Simulation summary

With ωB97M-V/SMD//B3LYP-D4, we obtain for aqueous-phase oxidation by the HO2⁻ anion of the Ge–H bond in SiGe modeled as a Ge(SiH3)(OH)2–H cluster (3 further explicit waters, etchant at 1 mol/L, one-step oxidation) (remark: this method missed its lab check; probably too high, as this functional overestimates saddles with a long O-O bond) a G(TS) − G(separated reactants) at 25 °C for forming Ge-O and H-O while breaking Ge-H and O-O of 100.9 kJ mol⁻¹.
Calculations on wet-chemical oxidation of the Ge–Ge bond in the germanium model GeH(GeH3)2-GeH3 with aqueous H2O2 as the oxidant (3 further explicit waters, etchant at 1 mol/L, one-step oxidation) with ωB97M-V/SMD//B3LYP-D4 (remark: this method missed its lab check; probably too high, as this functional overestimates saddles with a long O-O bond) yield a Gibbs energy of the transition state relative to the separated reactants (2 Ge-O bonds form, Ge-Ge breaks, O-O breaks and 4 H transfers, 25 °C) of 178.8 kJ/mol.
With ωB97M-V/SMD//B3LYP-D4, we obtain for the aqueous oxidation of the Ge-Ge bond of GeH2(GeH3)-GeH3 (a cluster model of germanium) by peracetic acid with HF (3 further explicit waters, etchant at 1 mol/L, its parts already together, one-step oxidation) (remark: this method missed its lab check; probably too high, as this functional overestimates saddles with a long O-O bond) a Gibbs energy of the transition state relative to the separated reactants (2 Ge-O bonds form, Ge-Ge breaks, O-O breaks and H transfer, 25 °C) of 154.8 kJ/mol.
With PBE0-D3(BJ)/SMD//B3LYP-D4, we obtain for hydrolytic Nb–N bond cleavage with H3O⁺ in acidic aqueous solution (oxidised niobium nitride surface modelled as a NbO(OH)2-NHNbO(OH)2 cluster) (3 further explicit waters, etchant at 1 mol/L, hydrolysis) (remark: this method missed its lab check; no saddle was found, so a constrained structure stands in for it; includes the metal's uptake of water; the metal may hold too few waters; forms with a further bridge, which can be much lower, were left out) a ΔG‡ (Nb–N cleavage, 25 °C, vs. separated reactants) of -19.3 kJ mol⁻¹.
With ωB97M-V/SMD//B3LYP-D4, we obtain for the aqueous cleavage of the Si-Cl bond of Si(SiH3)3-Cl (a cluster model of silicon after a halogen's etch) by water (helped by F⁻) (3 further explicit waters, etchant at 1 mol/L, direct path with no adduct) (remark: this method missed its lab check; no saddle was found, so a constrained structure stands in for it) a Gibbs energy of activation Δ‡G at 25 °C referenced to the separated reactants (Si–O bond making, Si–Cl bond breaking, hydrogen transfer) of 36.2 kJ mol⁻¹.
With ωB97M-V/C-PCM//B3LYP-D4, we obtain for HO2⁻ oxidation of the germanium–hydrogen bond of Ge(GeH3)2(OH)-H, a cluster representing germanium, in aqueous medium (3 further explicit waters, etchant at 1 mol/L, one-step oxidation) (remark: this method missed its lab check; probably too high, as this functional overestimates saddles with a long O-O bond) a G_TS − ΣG(isolated reactants) (25 °C, Ge-O and H-O formed, Ge-H and O-O cleaved, 2 H transferred) of 133.5 kJ mol⁻¹.
Calculations on the aqueous oxidation of the Si-H bond of Si(SiH3)3-H (a cluster model of silicon) by H2O2 with HF (3 further explicit waters, etchant at 1 mol/L, its parts already together, one-step oxidation) with ωB97M-V/SMD//B3LYP-D4 (remark: this method missed its lab check; probably too high, as this functional overestimates saddles with a long O-O bond) yield a G_TS − ΣG(isolated reactants) (25 °C, Si-O and H-O formed, Si-H and O-O cleaved, 4 H transferred) of 163.5 kJ mol⁻¹.
Calculations on aqueous-phase H2SO5 oxidation of the Ge-H bond in the GeH(GeH3)2-H cluster model of Ge (3 further explicit waters, etchant at 1 mol/L, its parts already together, one-step oxidation) with ωB97M-V/C-PCM//B3LYP-D4 (remark: this method missed its lab check; probably too high, as this functional overestimates saddles with a long O-O bond) yield a G(TS) − G(separated reactants) at 25 °C for forming Ge-O and H-O while breaking Ge-H and O-O of 150.0 kJ mol⁻¹.
With ωB97M-V/SMD//B3LYP-D4, we obtain for Si–H oxidation in Si(SiH3)3–H (Si cluster model) by CH3CO3H(aq) (3 further explicit waters, etchant at 1 mol/L, one-step oxidation) (remark: this method missed its lab check; probably too high, as this functional overestimates saddles with a long O-O bond) a G_TS − ΣG(isolated reactants) (25 °C, Si-O and H-O formed, Si-H and O-O cleaved, 2 H transferred) of 144.4 kJ mol⁻¹.
With ωB97M-V/C-PCM//B3LYP-D4, we obtain for the aqueous oxidation of the Si-H bond of Si(BH3⁻)(SiH3)(OH)-H (a cluster model of silicon with boron) by H2O2 (3 further explicit waters, etchant at 1 mol/L, one-step oxidation) (remark: this method missed its lab check; probably too high, as this functional overestimates saddles with a long O-O bond) a G_TS − ΣG(isolated reactants) (25 °C, Si-O and H-O formed, Si-H and O-O cleaved, 4 H transferred) of 138.9 kJ mol⁻¹.
With ωB97M-V/SMD//B3LYP-D4, we obtain for HO2⁻ oxidation of the germanium–hydrogen bond of GeH(GeH3)2-H, a cluster representing germanium, in aqueous medium (6 further explicit waters, etchant at 1 mol/L, one-step oxidation) (remark: this method missed its lab check; probably too high, as this functional overestimates saddles with a long O-O bond) a G(TS) − G(separated reactants) at 25 °C for forming Ge-O and H-O while breaking Ge-H and O-O of 131.3 kJ mol⁻¹.
With PBE0-D3(BJ)/SMD//B3LYP-D4, we obtain for the aqueous cleavage of the Si-O bond of Si(CH3)2(OSi(CH3)3)-OSi(CH3)3 by acid hydrolysis with H3O⁺ (3 further explicit waters, etchant at 1 mol/L, direct path with no adduct) (remark: this method missed its lab check; the vibrations don't confirm a saddle; probably too high, as the hydronium must stay beside the bond) a Gibbs energy of the transition state relative to the separated reactants (Si-O forms, Si-O breaks and H transfer, 25 °C) of 91.5 kJ/mol.
Calculations on the aqueous oxidation of the Ge-Ge bond of GeH2(GeH3)-GeH3 (a cluster model of germanium) by H2O2 with H3O⁺ (3 further explicit waters, etchant at 1 mol/L, its parts already together, one-step oxidation) with ωB97M-V/C-PCM//B3LYP-D4 (remark: this method missed its lab check; probably too high, as this functional overestimates saddles with a long O-O bond) yield a Gibbs energy of the transition state relative to the separated reactants (2 Ge-O bonds form, Ge-Ge breaks, O-O breaks and H transfer, 25 °C) of 143.4 kJ/mol.
With ωB97M-V/C-PCM//B3LYP-D4, we obtain for the aqueous oxidation of the Ge-Ge bond of GeH2(GeH3)-GeH3 (a cluster model of germanium) by H2O2 with HF (3 further explicit waters, etchant at 1 mol/L, its parts already together, one-step oxidation) (remark: this method missed its lab check; probably too high, as this functional overestimates saddles with a long O-O bond) a Gibbs energy of the transition state relative to the separated reactants (2 Ge-O bonds form, Ge-Ge breaks, O-O breaks and H transfer, 25 °C) of 178.4 kJ/mol.
Calculations on Si–O bond cleavage by H3PO4 in the low-k organosilicate cluster model Si(CH3)3-OH in aqueous solution (3 further explicit waters, etchant at 1 mol/L, direct path with no adduct) with ωB97M-V/SMD//B3LYP-D4 (remark: this method missed its lab check; a structure keeps a stray imaginary mode) yield a Gibbs energy of the transition state relative to the separated reactants (Si-O forms and Si-O breaks, 25 °C) of 86.1 kJ/mol.
With ωB97M-V/C-PCM//B3LYP-D4, we obtain for the aqueous-phase peroxyacetic acid oxidation of the Ge-H bond in a GeH(SiH3)(OH)-H cluster representing SiGe (3 further explicit waters, etchant at 1 mol/L, one-step oxidation) (remark: this method missed its lab check; probably too high, as this functional overestimates saddles with a long O-O bond) a G(TS) − G(separated reactants) at 25 °C for forming Ge-O and H-O while breaking Ge-H and O-O of 128.3 kJ mol⁻¹.